Calculated properties

At the r²SCAN level, AlN (aluminum nitride) [P63mc, No. 186] (WZ, (11-22)[11-2-3] shear loading, other σ_ij = 0) (remark: not checked against measurements) shows an engineering shear strain at peak shear stress of 14 %. According to RPBE, Ga2O3 (gallia) [C2/m, No. 12] (β-Ga2O3 structure, b < c < a, β = 104°, (001)[010] shear, other stress components relaxed) (remark: not checked against measurements) has an engineering shear strain at peak shear stress of 7.0 %. At the GGA-PBEsol level, Si3N4 (silicon nitride) [P63/m, No. 176] (isostructural with β-Si3N4, shear plane (01-10), shear direction [2-1-10], remaining stresses relaxed) (remark: not checked against measurements) shows an engineering shear strain at peak shear stress of 17.5 %. According to GGA-PBEsol, HfO2 (hafnium dioxide) [P21/c, No. 14] (baddeleyite structure, a < b < c, β = 100°, (110)[001] shear, all other stress components relaxed) (remark: not checked against measurements) has an engineering shear strain at peak shear stress of 15.8 %. According to GGA-PBEsol, W [Im-3m] (in shear on (112) along [-1-11], other stresses relaxed) (remark: not checked against measurements) has an engineering shear strain at peak shear stress of 17.5 %. At the RPBE level, TiSi2 [Fddd] (C54 structure, axes b < a < c, in shear on (011) along [01-1], other stresses relaxed) (remark: not checked against measurements; in r2SCAN an instability sets in before the peak) shows an engineering shear strain at peak shear stress of 24.5 %. According to RPBE, ZrB2 (zirconium diboride) [P6/mmm, No. 191] (AlB2 structure, sheared on the (0001) plane in the [2-1-10] direction, all other stresses zero) (remark: not checked against measurements; in r2SCAN an instability sets in before the peak) has an engineering shear strain at peak shear stress of 28 %. According to GGA-PBEsol, Si (silicon) [Fd-3m, No. 227] (sheared along [100] on (001), cell otherwise free to relax) (remark: not checked against measurements; in r2SCAN an instability sets in before the peak) has an engineering shear strain at peak shear stress of 22.3 %. According to GGA-PBEsol, Pt [Fm-3m] (in shear on (111) along [11-2], other stresses relaxed) (remark: not checked against measurements; sensitive to the electronic smearing) has an engineering shear strain at peak shear stress of 5.8 %. According to RPBE, SiC (silicon carbide) [P63mc, No. 186] (4H, (0001)[1-100] shear, all other stress components relaxed) (remark: not checked against measurements) has an engineering shear strain at peak shear stress of 28 %. At the r²SCAN level, InP (indium(III) phosphide) [F-43m, No. 216] (sheared along [-1-12] on (111), cell otherwise free to relax) (remark: not checked against measurements; in r2SCAN an instability sets in before the peak) shows an engineering shear strain at peak shear stress of 35 %. At the RPBE level, Ir (iridium) [Fm-3m, No. 225] (sheared along [100] on (001), cell otherwise free to relax) (remark: not checked against measurements; in r2SCAN an instability sets in before the peak) shows an engineering shear strain at peak shear stress of 14 %. According to GGA-PBEsol, Al3Sc (scandium trialuminide) [Pm-3m, No. 221] (L12 structure, in shear on (111) along [11-2], other stresses relaxed) (remark: not checked against measurements) has an engineering shear strain at peak shear stress of 19.9 %. According to r²SCAN, Ge (germanium) [Fd-3m, No. 227] (sheared along [11-2] on (111), cell otherwise free to relax) (remark: not checked against measurements) has an engineering shear strain at peak shear stress of 31.5 %. At the GGA-PBEsol level, SrTiO3 (strontium titanium oxide) [Pm-3m, No. 221] (cubic perovskite-type, shear loading on the (001)[110] system, other σ_ij = 0) (remark: not checked against measurements; in r2SCAN the structure is unstable, or nearly so, even before it's strained; earlier instabilities weren't tested) shows an engineering shear strain at peak shear stress of 35 %. According to GGA-PBEsol, TiN (titanium mononitride) [Fm-3m, No. 225] (sheared along [-1-12] on (111), cell otherwise free to relax) (remark: not checked against measurements; in r2SCAN an instability sets in before the peak) has an engineering shear strain at peak shear stress of 24.5 %. At the RPBE level, GaN (gallium(III) nitride) [P63mc, No. 186] (WZ, (11-22)[-1-123] shear loading, other σ_ij = 0) (remark: not checked against measurements) shows an engineering shear strain at peak shear stress of 28 %. At the RPBE level, La2O3 (lanthanum(III) oxide) [P-3m1, No. 164] (A-type structure, in shear on (10-11) along [-12-10], other stresses relaxed) (remark: not checked against measurements; the indices depend on the axes' setting, which may be turned 180° about c from the usual one) shows an engineering shear strain at peak shear stress of 37 %.